Calculated properties

Calculations on the (110) surface of VMnCoSi in F-43m (7.9 Å film) with optPBE-vdW (remark: doubtful: it includes the strain energy of another functional's geometry) yield a γ_surf of 2.3 J/m².